PBEsol predicts that CaGa2Al (Pnma) has a Debye temperature ΘD from the average sound velocity of 357.6 K.
PET-OMAD-S (machine-learned potential) predicts that Pd₃Pt₃Pb₁₄ (#160) has a Debye temperature ΘD from the average sound velocity of 112.7 K.
Stillinger-Weber (force field) predicts that Zn3Hg2Se2Te3 (Cm) has a Debye temperature ΘD from the average sound velocity of 194.7 K.
EAM (force field) gives ZrPtNi₃Pd (#160) a Debye temperature ΘD from the average sound velocity of 309.9 K.
PBEsol predicts that Hf₂WGa₃ (#166) has a Debye temperature ΘD from the average sound velocity of 349.8 K.
PET-OMat-S (machine-learned potential) predicts that Cs₂Fe₄SbP₃ (#38) has a Debye temperature ΘD from the average sound velocity of 241.8 K.
r2SCAN gives MgLaSn (#69) a Debye temperature ΘD from the average sound velocity of 273.3 K.
PET-MAD-S 1.6 (machine-learned potential) gives Y3ScPt4Ag4 (Cm) a Debye temperature ΘD from the average sound velocity of 232.4 K.